DFT results

Ni5PtFe2 (#47), ε_biax = -1% in the (001) plane | DFT (PBE) | near-Fermi-level density of states (DOS, window half-width ≈ 0.2 eV) 0.820 states/eV per atom | electron spin polarization in an energy window around EF -58.08 % | largest on-site spin moment 2.956 μB | strain-induced change in total energy 2.106 meV atom⁻¹ | average in-plane stress (tensile positive) -2.754 GPa
CSi3 (P3m1) | DFT-LDA | near-Fermi-level density of states (DOS, window half-width ≈ 0.2 eV) 0.215 states/eV per atom | average band velocity magnitude at EF 4.962 10⁵ m/s | Voigt–Reuss–Hill shear modulus 63.11 GPa | polycrystalline Young's modulus (Hill) 160.1 GPa | C11 156.9 GPa | C12 59.71 GPa
zinc blende SnGe | TPSS (remark: doubtful) | near-Fermi-level density of states (DOS, window half-width ≈ 0.2 eV) 0.045 states/eV per atom
NiTi3Si4 (#6), uniaxial [001] strain of +0.75% | DFT-LDA | near-Fermi-level density of states (DOS, window half-width ≈ 0.2 eV) 0.511 states/eV per atom | strain-induced change in total energy 0.204 meV atom⁻¹ | uniaxial stress (+ tensile, − compressive) 0.369 GPa
SnZrSe2Te2, atomically thin sheet, +1.2% uniaxial strain along the shortest lattice vector | DFT (PBE) (remark: doubtful) | near-Fermi-level density of states (DOS, window half-width ≈ 0.2 eV) 0.296 states/eV per atom
NbSe2, atomically thin sheet, strained -2.4% along both in-plane axes | DFT (PBE) | near-Fermi-level density of states (DOS, window half-width ≈ 0.2 eV) 0.869 states/eV per atom | strain-induced change in total energy 15.56 meV atom⁻¹ | avg. in-plane σ2D (tension > 0) -3.130 N/m
TaP (P-6m2), on the lattice of MoP | WC | near-Fermi-level density of states (DOS, window half-width ≈ 0.2 eV) 0.153 states/eV per atom | average band velocity magnitude at EF 4.699 10⁵ m/s
NbVN2 (#156) | DFT (PBE) | near-Fermi-level density of states (DOS, window half-width ≈ 0.2 eV) 0.555 states/eV per atom | average band velocity magnitude at EF 2.633 10⁵ m/s
Si4GeSn3 (R3m), -0.8% biaxial strain in the (0001) plane | DFT (PBE) | near-Fermi-level density of states (DOS, window half-width ≈ 0.2 eV) 0.187 states/eV per atom | strain-induced change in total energy 1.062 meV atom⁻¹ | average in-plane stress (tensile positive) -0.902 GPa
PdNiAgIn2 (P3m1), +0.75% biaxial strain in the (0001) plane | DFT (PBEsol) | near-Fermi-level density of states (DOS, window half-width ≈ 0.2 eV) 0.516 states/eV per atom | strain-induced change in total energy 1.234 meV atom⁻¹ | average in-plane stress (tensile positive) 1.591 GPa
hexagonal WC (#187), +3.6% [1-100]/[11-20] shear strain | WC+SOC | near-Fermi-level density of states (DOS, window half-width ≈ 0.2 eV) 0.153 states/eV per atom | average band velocity magnitude at EF 4.897 10⁵ m/s
B2NAs (Cmm2), on the lattice of B2NP | PBE+D3(BJ) | near-Fermi-level density of states (DOS, window half-width ≈ 0.2 eV) 0.045 states/eV per atom
Fe2MoB4 (#71) | DFT (PBEsol) | near-Fermi-level density of states (DOS, window half-width ≈ 0.2 eV) 0.530 states/eV per atom | electron spin polarization in an energy window around EF -61.65 % | largest on-site spin moment 0.709 μB
ZrSnSe4 (P2/m) | PBE+D3(BJ) | near-Fermi-level density of states (DOS, window half-width ≈ 0.2 eV) 0.237 states/eV per atom
Fe (#225) | DFT-LDA | near-Fermi-level density of states (DOS, window half-width ≈ 0.2 eV) 1.571 states/eV per atom | average band velocity magnitude at EF 3.903 10⁵ m/s | Voigt–Reuss–Hill shear modulus 197.0 GPa | polycrystalline Young's modulus (Hill) 496.4 GPa; vs observed: Fe (Im-3m): shear modulus = 80 GPa (99.9+% purity); Fe (bcc): Young's modulus = 205 GPa (polycrystal, random grain orientation)
WTiSi4 (#38), ε_biax = -3.6% in the (001) plane | DFT (PBEsol) | near-Fermi-level density of states (DOS, window half-width ≈ 0.2 eV) 0.554 states/eV per atom | strain-induced change in total energy 31.25 meV atom⁻¹ | average in-plane stress (tensile positive) -9.225 GPa
Hf2TiVN4 (P4mm), at 2 GPa | DFT (PBEsol) | near-Fermi-level density of states (DOS, window half-width ≈ 0.2 eV) 0.489 states/eV per atom
TaTiSr2O6 (#123) | r2SCAN meta-GGA | near-Fermi-level density of states (DOS, window half-width ≈ 0.2 eV) 0.208 states/eV per atom
HgBi3 (I4/mmm) | r²SCAN+rVV10 (remark: doubtful) | near-Fermi-level density of states (DOS, window half-width ≈ 0.2 eV) 0.489 states/eV per atom
In2AlAsSb2 (F222), -3% biaxial strain in the (001) plane | DFT-LDA | near-Fermi-level density of states (DOS, window half-width ≈ 0.2 eV) 0.407 states/eV per atom
AuCu3-type Sn3Th, ε_biax = -2% in the (001) plane | r2SCAN meta-GGA | near-Fermi-level density of states (DOS, window half-width ≈ 0.2 eV) 0.652 states/eV per atom | average band velocity magnitude at EF 6.248 10⁵ m/s | average in-plane stress (tensile positive) -1.240 GPa
hcp Cu, ε_biax = +2% in the (0001) plane | DFT (PBE) | near-Fermi-level density of states (DOS, window half-width ≈ 0.2 eV) 0.326 states/eV per atom | average band velocity magnitude at EF 9.851 10⁵ m/s | average in-plane stress (tensile positive) 4.694 GPa
TiSSe (#156) | WC | near-Fermi-level density of states (DOS, window half-width ≈ 0.2 eV) 0.263 states/eV per atom | average band velocity magnitude at EF 3.701 10⁵ m/s
Sn2Ru (#140), P = 5 GPa | DFT (PBEsol) | near-Fermi-level density of states (DOS, window half-width ≈ 0.2 eV) 0.627 states/eV per atom